PBEsol gives ordered Na0.2Li0.8 (I4/mmm) a logarithmic mean energy of the phonons that couple of 16.1 meV and a product of λ and the phonons' mean square energy of 167 meV².